Within HSE06, AgTbSe2 (I4_1md) is found to have an electronic permittivity of 7.48, a refractive index of 2.73, a birefringence of 0.137, a reflectance below the gap of 0.216 and an electronic polarisability of 16.2 Å³ per formula unit.

Within r2SCAN, HfSe2O6 (P2_1/c) is found to have an electronic permittivity of 3.40, an ionic permittivity of 8.79, a refractive index of 1.84, a birefringence of 0.154, a reflectance below the gap of 0.088 and an electronic polarisability of 15.0 Å³ per formula unit.

In experiments on InPS4 (I-4), the refractive index is 2.4159 (at 643.8 nm, along c). InPS4 (C2/m) was studied in HSE06, where its electronic permittivity equals 5.37, its refractive index equals 2.32, its birefringence equals 0.382, its reflectance below the gap equals 0.158 and its electronic polarisability equals 19.3 Å³ per formula unit.

SrGa2SnO6 (R-3) was studied in r2SCAN, where its electronic permittivity equals 3.24, its ionic permittivity equals 6.93, its refractive index equals 1.80, its birefringence equals 0.170, its reflectance below the gap equals 0.082 and its electronic polarisability equals 14.2 Å³ per formula unit.

SrY2Se4 (Pnma) was studied in HSE06, where its electronic permittivity equals 5.98, its refractive index equals 2.45, its birefringence equals 0.061, its reflectance below the gap equals 0.176 and its electronic polarisability equals 28.7 Å³ per formula unit.

CoCaOS (P6_3mc) was studied in HSE06, where its electronic permittivity equals 4.72, its refractive index equals 2.17, its birefringence equals 0.173, its reflectance below the gap equals 0.137 and its electronic polarisability equals 8.79 Å³ per formula unit.

Within r2SCAN, beta-NaFeO2-type GaLiSe2 is found to have an electronic permittivity of 5.28, an ionic permittivity of 2.67, a refractive index of 2.30, a birefringence of 0.057, a reflectance below the gap of 0.155 and an electronic polarisability of 13.2 Å³ per formula unit.

NiCa2TeO6 (P2_1/c) was studied in HSE06, where its electronic permittivity equals 3.76, its refractive index equals 1.94, its birefringence equals 0.011, its reflectance below the gap equals 0.102 and its electronic polarisability equals 13.3 Å³ per formula unit.

AlCdSbTe (R3m) was studied in r2SCAN and r2SCAN+rVV10, where its electronic permittivity equals 8.96, its ionic permittivity equals 2.24, its refractive index equals 2.99, its birefringence equals 0.060, its reflectance below the gap equals 0.249 and its electronic polarisability equals 21.9 Å³ per formula unit.

Within r2SCAN, Ca8N4S (F-43m) is found to have an electronic permittivity of 7.59, an ionic permittivity of 7.56, a refractive index of 2.75, a birefringence of 0.000, a reflectance below the gap of 0.218 and an electronic polarisability of 47.9 Å³ per formula unit.

Within HSE06, VLiCs2O4 (Cmc2_1) is found to have an electronic permittivity of 2.87, a refractive index of 1.70, a birefringence of 0.019, a reflectance below the gap of 0.067 and an electronic polarisability of 13.9 Å³ per formula unit.

Pt3Ca2O8 (R-3m) was studied in r2SCAN, where its electronic permittivity equals 5.20, its ionic permittivity equals 3.60, its refractive index equals 2.28, its birefringence equals 0.521, its reflectance below the gap equals 0.152 and its electronic polarisability equals 23.9 Å³ per formula unit.